First-principles data

Crystal; Space group; System; Functional; Remark; Result
rutile MgF2; P42/mnm; La on Mg's site; DFT-r2SCAN; -; "N_unpaired (q = +1) 0.0; N_unpaired (q = 0) 1"
(100) face of palladium with one gallium atom incorporated substitutionally in its first atomic layer; -; -; rev-vdW-DF2; -; "vertical position of Ga above the clean surface's outermost atoms -0.11 Å; Ga displacement from the ideal lattice site 0.11 Å; minimum Ga–Pd interatomic distance 2.66 Å; Bader charge on Ga 0.57 e; greatest distance moved by a host atom 0.08 Å"
4L MoSe2 (AbA/BcB/CbC/BcB); -; sites lettered from the bottom, anions in capitals; DFT (LDA); "not checked against measurements; the LDA lacks long-range dispersion"; interlayer binding energy E_b per interface 13.35 meV/Å²
the gas-phase dissociative ionization e⁻ + RuF2Cl2 → RuFCl2 + F⁺ + 2 e⁻; -; -; ωB97M-V//ωB97X-D3(BJ); "not checked against measurements; a ground state's spin is unsure"; minimum energy thermochemically required for the reaction at 0 K 20.51 eV
Ga dangling bond back-bonded to three N atoms near the Al2O3/Al0.25Ga0.75N(0001) interface; -; 0.8 Å into the Al0.25Ga0.75N from interface 1, the Ga face, (0001), of Al0.25Ga0.75N against Al2O3; DFT-HSE06; one site in one model; "net spin polarization N↑ − N↓ in charge state +1 0.00 μB; shortest bond length of the Ga atom, to N, charge state +1 1.883 Å; IAO charge of the Ga atom, charge state +1 0.94 e"
quartz (silicon dioxide); P3_221; Ge_Si-N_O pair, charge +1, spin 1, about C1 symmetry, nucleus: O with 2 Si at 1.58 to 1.64 Å, 2.6 Å from the atom with the most spin; DD-PBE0 on HSE06 geometries; -; "Fermi contact hyperfine coupling a_iso of ¹⁷O -7.13 MHz; b(¹⁷O) in A∥ = a + 2b -4.54 MHz; ¹⁷O C_Q -5.22 MHz; Voronoi atomic spin population ρ 0.049 electrons"
perovskite phase of LaLuO3; -; (001) film at -3% biaxial strain, space group P21/m, pseudocubic axes a ≤ b, single domain at 0 K and fixed strain; r2SCAN+rVV10 with PBEsol's Born charges and ε∞; not checked against measurements; "average total (electronic + ionic) dielectric constant 29.1; static ε_r perpendicular to the film surface 34.9; static κ along the a axis 21.4; total (electronic + ionic) dielectric constant along b 31.2; static k value in the c direction 34.9"
formation of the CO⁺/Mn(CO)2⁻ ion pair in electron collisions with free Mn(CO)3 molecules; -; -; B2GP-PLYP-D3(BJ)//ωB97X-D3(BJ); "not checked against measurements; spin-contaminated; a ground state's spin is unsure"; minimum energy thermochemically required for the reaction at 0 K 14.46 eV
pair of neutral Cl and Kr atoms in vacuum; -; lowest electronic state found, head-on collision, by centre-of-mass energy; scalar-relativistic MP2; not checked against measurements; classical turning point at 1000 eV 0.531 Å
amorphous In-Ga mixed oxide with a molar In-to-Ga ratio of 3:1; -; "O atom (bonded to 2 In and 1 Ga; to 2 In and 2 Ga without the defect; 2.07 Å from the defect) at an O vacancy (charge +2; the missing O was bonded to 3 In and 1 Ga; nearest metals In at 2.2 Å, Ga at 2.3 Å, In at 2.3 Å, In at 2.8 Å and Ga at 3.1 Å)"; DFT-r2SCAN; "not checked against measurements; a learned potential made the glass; without the cell's charged background, about 0.2 eV higher per unit of positive charge; with the core hole its sign may differ"; "ΔE_B(O 1s, initial state) with respect to the pristine-film O average 0.65 eV; initial-state chemical shift of the O 1s XPS binding energy from the same atom's defect-free value 0.36 eV"
W in place of one Ti atom 1.1 Å below the Si/Ti-terminated Ti5Si3(0001) surface; -; -; r2SCAN+rVV10 on rescaled rev-vdW-DF2 geometries; "the same calculation in rev-vdW-DF2 missed its lab check on pure metals; the slab may have a lower magnetic state; reference state: not fully relaxed"; energy change on moving the impurity to this site from an equivalent site 3.8 Å below the surface 0.09 eV
N dopant at the O site of amorphous Ga-Zn-O with cation ratio Ga:Zn = 2:1; -; at an O site originally bonded to Ga at 1.85 Å, Ga at 1.92 Å, Zn at 2.20 Å, Zn at 2.24 Å; DFT-r2SCAN; "a learned potential made the glass; not checked against measurements, and a related check on crystals missed; one site in one model; may include the glass's own relaxation"; trap level E_t − E_v (+1/−1) 0.81 eV
reaction HI* + O* → OH* + I* on Si-terminated Mo3Si(110); -; -; rev-vdW-DF2; "this method missed its lab check; the top lies below the separated reactants or products"; energy barrier measured from the isolated adsorbed reactants -0.03 eV
wurtzite AlN with Gd on 25% of the cation sites; -; stress-free, one quasi-random Al36Gd12N48 cell; DFT (LDA); the same calculation in r2SCAN+rVV10 missed its lab check; electromechanical coupling factor kt² 10.7 %
a shorted capacitor of wurtzite Al0.67Sc0.33N (0001) between Ti-ended TiN(111) electrodes; -; 8 cation planes thick, ordered alloy with zigzag chains of the rarer cation, rock-salt TiN strained to fit the film, abrupt single-domain model; TASK on r2SCAN+rVV10 geometries; "the same calculation in r2SCAN+rVV10 missed its lab check; the electrode is strained by up to 5.6%; includes any change in the interface's bonding"; change in electron barrier height on polarisation reversal (pointing away from the electrode minus towards it) -1.12 eV
monoclinic ZrO2; P21/c; As on Zr's site, charge -2, spin 1/2, about C1 symmetry, nucleus: O with 3 Zr at 2.05 to 2.16 Å, 2.42 Å from the atom with the most spin; DD-PBE0 on HSE06 geometries; "this charge is never the stable one; the sign means little, as η is near 1"; ¹⁷O C_Q 0.68 MHz